PET-MAD-S 1.6 (machine-learned potential) gives Mg3Y in Pm-3m a lowest optical phonon at the zone centre (negative if imaginary) of 153.4 cm⁻¹.
HSE gives Sc4AsSe3 in Cmmm (+3% biaxial strain in the (001) plane, other dimensions held) a lowest optical phonon at the zone centre (negative if imaginary) of 80.23 cm⁻¹.
r2SCAN+D3(BJ) gives ZrPtS3Te in P3m1 (-1% biaxial strain in the (0001) plane) a lowest optical phonon at the zone centre (negative if imaginary) of 27.87 cm⁻¹.
r²SCAN gives Ba2AuO2F in R-3m a lowest optical phonon at the zone centre (negative if imaginary) of 50.87 cm⁻¹.